DFT results

formula, space group, system, method, result
triclinic SnTiNb2S8, No. 2, "under uniaxial strain of +3% in the [001] direction, other dimensions fixed", HSE06+D3(BJ), average DOS within approximately ±0.4 eV of the Fermi level 0.326 states/eV per atom; strain energy per atom 6.540 meV atom⁻¹; longitudinal stress in uniaxial tension (+) or compression (−) 3.614 GPa
monoclinic AuAgNb10, No. 12, -, GGA-PBEsol, average DOS within approximately ±0.4 eV of the Fermi level 0.973 states/eV per atom; Voigt–Reuss–Hill shear modulus 56.12 GPa; Young's modulus (Voigt–Reuss–Hill average) 153.1 GPa; VRH Poisson's ratio 0.364; polycrystalline longitudinal sound velocity 5.167 km/s; polycrystalline transverse sound velocity 2.392 km/s
InScTi2Ag2, I4mm, -, optB88-vdW, average DOS within approximately ±0.4 eV of the Fermi level 1.139 states/eV per atom; DOS spin polarization near EF 10.36 %; highest spin magnetic moment among all atomic sites 0.925 Bohr magnetons
MgZr2In, Cmmm, -, LDA, average DOS within approximately ±0.4 eV of the Fermi level 0.848 states/eV per atom
Hf2ZrCo3Ni3Ga3, Imm2, -, TM, average DOS within approximately ±0.4 eV of the Fermi level 0.517 states/eV per atom; DOS spin polarization near EF -11.77 %; highest spin magnetic moment among all atomic sites 1.223 Bohr magnetons
monoclinic ZnCP2, No. 12, -, r2SCAN+rVV10, average DOS within approximately ±0.4 eV of the Fermi level 0.349 states/eV per atom; highest Γ-point phonon frequency of the simulation cell 1262 cm⁻¹
Pt6SnPb5, R32, -2.25% biaxial strain in the (0001) plane, AM05, average DOS within approximately ±0.4 eV of the Fermi level 0.461 states/eV per atom
LiMg3Ge8, R-3m, -, GGA-PBEsol, average DOS within approximately ±0.4 eV of the Fermi level 0.191 states/eV per atom; Voigt–Reuss–Hill shear modulus 29.54 GPa; Young's modulus (Voigt–Reuss–Hill average) 74.93 GPa; C11 108.0 GPa; C12 29.49 GPa; C13 33.75 GPa
triclinic Pb2Ag4S2Te3Se, No. 1, -, vdW-DF2, average DOS within approximately ±0.4 eV of the Fermi level 0.792 states/eV per atom
orthorhombic Ru2Nb3Ta, No. 38, -, HSE, average DOS within approximately ±0.4 eV of the Fermi level 0.599 states/eV per atom; highest Γ-point phonon frequency of the simulation cell 270.8 cm⁻¹; ΔH_mix relative to Ta2Ru (I4/mmm) and Nb2Ru (I4/mmm) -3.427 meV atom⁻¹
GeSi9C2, Pmm2, +1.6% uniaxial strain along [100], LDA, average DOS within approximately ±0.4 eV of the Fermi level 0.064 states/eV per atom
cubic SnLa3N, No. 221, -, HSE, average DOS within approximately ±0.4 eV of the Fermi level 0.544 states/eV per atom; highest Γ-point phonon frequency of the simulation cell 323.1 cm⁻¹
monoclinic AlOsO4, No. 14, -, PBEsol+SOC, average DOS within approximately ±0.4 eV of the Fermi level 0.503 states/eV per atom; highest spin magnetic moment among all atomic sites 0.290 Bohr magnetons; highest atom-resolved orbital moment mL in absolute value 0.017 Bohr magnetons
Al5N4P, Imm2, -, rMS-RPBEl, average DOS within approximately ±0.4 eV of the Fermi level 0.046 states/eV per atom
Ca10MgCd, I4/mmm, -, HSE, average DOS within approximately ±0.4 eV of the Fermi level 0.781 states/eV per atom; highest Γ-point phonon frequency of the simulation cell 198.7 cm⁻¹; ΔH_mix relative to Ca5Mg (P4/mmm) and Ca5Cd (P4/mmm) 1.640 meV atom⁻¹
monoclinic Ga3InAg4Sb4, No. 6, -, SG4, average DOS within approximately ±0.4 eV of the Fermi level 0.411 states/eV per atom
TaWNb8, P-1, -, BEEF-vdW, average DOS within approximately ±0.4 eV of the Fermi level 1.313 states/eV per atom; ΔH_mix relative to WNb4 (C2/m) and TaNb4 (C2/m) -5.022 meV atom⁻¹
tetragonal AlZnIr2, No. 139, -, GGA-PBEsol, average DOS within approximately ±0.4 eV of the Fermi level 0.325 states/eV per atom; highest Γ-point phonon frequency of the simulation cell 332.4 cm⁻¹
rhombohedral TiMoZrTe6, No. 146, -, LDA, average DOS within approximately ±0.4 eV of the Fermi level 0.617 states/eV per atom; highest spin magnetic moment among all atomic sites 0.000 Bohr magnetons
Fe4Pt4AlGa, P2/m, -, r²SCAN, average DOS within approximately ±0.4 eV of the Fermi level 0.568 states/eV per atom; DOS spin polarization near EF -41.25 %; Voigt–Reuss–Hill shear modulus 45.72 GPa; Young's modulus (Voigt–Reuss–Hill average) 126.8 GPa; highest Γ-point phonon frequency of the simulation cell 315.6 cm⁻¹; highest spin magnetic moment among all atomic sites 3.127 Bohr magnetons
triclinic Mo4Ta, No. 2, -, r²SCAN, average DOS within approximately ±0.4 eV of the Fermi level 0.471 states/eV per atom
Ti3VC2, R-3m, -, HSE, average DOS within approximately ±0.4 eV of the Fermi level 0.478 states/eV per atom
orthorhombic Al2PtTa, No. 65, -, AM05, average DOS within approximately ±0.4 eV of the Fermi level 0.438 states/eV per atom
orthorhombic Zn3Ca2SrBa6, No. 35, (001) in-plane biaxial strain of -1.5%, r2SCAN+rVV10, average DOS within approximately ±0.4 eV of the Fermi level 1.096 states/eV per atom; strain energy per atom 1.701 meV atom⁻¹; ⟨σ∥⟩ (tension positive) -0.498 GPa